Computed values

hydroxylated α-cristobalite SiO<sub>2</sub>(101) with 4.9 single silanols per nm², reaction O-Zr(NMe2)3* + NH2 → O-Zr(NMe2)2(NMeCH2)* + NH3 (hydrogen abstraction by a radical; following O-H* + Zr(NMe2)4 → O-Zr(NMe2)3* + HNMe2; the grafted Zr is bonded to one O and one OH of the surface), in-plane supercell area 1.63 nm² / transition-state theory on RPBE//r2SCAN+rVV10 (remark: not checked against measurements; a lower path may exist; depends on whether the radical takes a hydrogen bond; the starting surface has a lower form) / decadic logarithm of the rate per available site in 1/s, from the gas phase over the barrier, at 1 Torr and 100 °C 4.1 / decadic logarithm of the rate per available site in 1/s, from the gas phase over the barrier, at 1 Torr and 200 °C 4.1 / decadic logarithm of the rate per available site in 1/s, from the gas phase over the barrier, at 1 Torr and 300 °C 4.0 / decadic logarithm of the rate per available site in 1/s, from the gas phase over the barrier, at 1 Torr and 400 °C 4.0
Si(100)-(2×1), with one H on each dimer atom, etch step H2O2(g) → H2O (near the surface, with no covalent bond to it) + O (on a further Si and a further Si), with the surface's Si-Si parted (the first reaction of H2O2 near the Si-Si dimer bond of (*Si)2(*SiH)SiH; biaxially strained by -2%), 1.14 nm² cell / transition-state theory on r2SCAN+rVV10 (remark: this method missed its lab check on barriers; another bond may react more easily) / log base 10 of the number of barrier crossings per second per open site from the gas at 25 °C and 1 Torr -6.7 / log base 10 of the number of barrier crossings per second per open site from the gas at 250 °C and 1 Torr -2.9 / log base 10 of the number of barrier crossings per second per open site from the gas at 600 °C and 1 Torr -0.7 / log10 of the rate constant in s⁻¹ for reaction from the adsorbed state at 25 °C -0.8 / log10 of the rate constant in s⁻¹ for reaction from the adsorbed state at 250 °C 4.3 / log10 of the rate constant in s⁻¹ for reaction from the adsorbed state at 600 °C 7.1
bare NiO(100), etch step CH2F2(g) → CH2F (on 1 Ni and 1 O) + F (on 1 Ni) (CH2F2 breaking its C-F bond), 1.38 nm² cell / transition-state theory on HSE06-D3(BJ)//r2SCAN+rVV10 (remark: not checked against measurements; a lower path may exist; no Hubbard U) / log10 of the rate in s⁻¹ at which a free site reacts over the barrier with the gas at 1 Torr, 25 °C -37.2 / log10 of the rate in s⁻¹ at which a free site reacts over the barrier with the gas at 1 Torr, 250 °C -20.4 / log10 of the rate in s⁻¹ at which a free site reacts over the barrier with the gas at 1 Torr, 600 °C -11.2 / log10 of the rate constant (s⁻¹) from the adsorbed state at 25 °C -30.4 / log10 of the rate constant (s⁻¹) from the adsorbed state at 250 °C -11.9 / log10 of the rate constant (s⁻¹) from the adsorbed state at 600 °C -1.9
(0001) face of beta-Si<sub>3</sub>N<sub>4</sub> carrying 6.0 NH<sub>2</sub> and 6.0 NH groups per square nanometer, etch step (*N)2(*NH)Si(CH3) + HF(g) → (*N)2(*NH)SiF + CH4(g) (HF replacing CH3), A<sub>cell</sub> = 1.50 nm² / transition-state theory on r2SCAN+rVV10 (remark: this method missed its lab check on barriers; a higher saddle may lie on the way) / log base 10 of the number of barrier crossings per second per open site from the gas at 250 °C and 1 Torr -9.0 / log base 10 of the number of barrier crossings per second per open site from the gas at 600 °C and 1 Torr -4.0 / log10 of the rate constant in s⁻¹ for reaction from the adsorbed state at 25 °C -21.1 / log10 of the rate constant in s⁻¹ for reaction from the adsorbed state at 250 °C -6.3 / log10 of the rate constant in s⁻¹ for reaction from the adsorbed state at 600 °C 1.6